Calculated properties

Cobalt diffusing by the vacancy mechanism in WC (P6̄m2) (C-substitutional, in a pair with V_C, rich limits at Δμ_i = 0 or zero vacancy formation energy, whichever is reached first, without other compounds) was studied in RPBE on r²SCAN geometries (remark: the same calculation in r2SCAN missed its lab check; diffusion in real samples may be far faster), where its E_a for diffusion, equilibrium c_v, W-rich equals 4.20 eV and its E_a for diffusion, equilibrium c_v, C-rich equals 4.60 eV. Within r²SCAN, a beryllium-for-silicon substitution (BeSi) in α-quartz SiO₂ (total magnetic moment 0 μB for q = 0 and 1 μB for q = -1) (remark: the spin is unsure; a lower electronic state was found; one vibration describes it poorly; such values missed their lab check) is found to have a HR factor, q = 0, starting at the q = -1 geometry of 14, an effective phonon energy ħΩ in charge state 0, along the 0/-1 configuration coordinate of 36 meV, a HR factor, q = -1, starting at the q = 0 geometry of 210 and an effective phonon energy ħΩ in charge state -1, along the 0/-1 configuration coordinate of 21 meV. the (110)-oriented 180° domain wall in tetragonal BaTiO₃ (biaxially strained by -1.5% in the plane perpendicular to the polarization) was studied in HSE06 on r²SCAN+rVV10 geometries (remark: not checked against measurements), where its calculated energy band gap (of a single domain, on the supercell's k-mesh) equals 3.42 eV, its calculated energy band gap (with the walls, on the supercell's k-mesh) equals 3.40 eV, its VBM position relative to the single-domain VBM equals 0.00 eV and its ΔE_c relative to a single domain equals -0.01 eV. Within LDA + Kubo-Greenwood on PBEsol geometries, hydrogen atoms inserted at random interstitial positions in TiSi₂ (Fddd) (concentration of 6.2 per 100 host sites, no thermal vibrations, isotropic average) (remark: not checked against measurements; the extrapolation to zero broadening is over 20% unsure; may be somewhat high, as the method gives the perfect crystal a resistivity too) is found to have a residual (zero-temperature) resistivity of 8.4 μΩ cm and a residual resistivity per unit defect concentration of 1.4 μΩ cm per % of sites. the aqueous conversion of [Cu(HPO4)(H2O)4] (square pyramidal, doublet, ligand bound by 1 phosphoryl O, protonated at phosphoryl O) to [Cu(HPO4)(H2O)4] (octahedral, doublet, ligand bound by 2 phosphoryl O, protonated at phosphoryl O) (ligand, in any protonation state: phosphate) was studied in ωB97M-V/SMD//B3LYP-D4 with 12 explicit outer waters and a learned potential's vibrations (remark: not checked against measurements; unsure by about 10 kJ/mol), where its standard Gibbs energy change (ΔG°, 25 °C) equals 4.0 kJ mol⁻¹. the P-4m2 phase of Si₃Ge with aluminum substituted for 3.12% of its germanium atoms (3.8×10²⁰ dopants per cm³) (chemically ordered alloy, periodic neutral impurities, r2SCAN lattice of the undoped host, spin-orbit coupling neglected) was studied in LAK on r²SCAN geometries (remark: the same calculation in HSE06 missed its lab check), where its optical m* (undoped host, RBA, same hole density p) equals 0.340 m_e and its bare plasma frequency ω_p of the pristine host under rigid-band p-type doping to the same carrier density equals 1.24 eV. Within r²SCAN, C (Fd-3m) (under a constant hydrostatic pressure of 4 GPa, in tension along [100], other stresses relaxed, stress and strain counted from the hydrostatic state) (remark: on a k-mesh that may miss the band edges) is found to have a calculated band gap at 0% tensile strain of 4.38 eV, a calculated band gap at 1% tensile strain of 4.21 eV, a calculated band gap at 2.5% tensile strain of 3.97 eV, a calculated band gap at 5% tensile strain of 3.59 eV, a calculated band gap at 7.5% tensile strain of 3.24 eV and a calculated band gap at 10% tensile strain of 2.90 eV. Within ωB97M-V//PBE0-D3(BJ), the gas-phase reaction P(nPr)Cl2 → PCl2 + nPr is found to have a bond strength as the dissociation enthalpy at T = 298 K of 291.0 kJ mol⁻¹, a Gibbs energy change on reaction at 298 K and 1 bar of 235 kJ mol⁻¹, a Gibbs energy change on reaction at 500 K and 1 bar of 195 kJ mol⁻¹ and a Gibbs energy change on reaction at 700 K and 1 bar of 156 kJ mol⁻¹.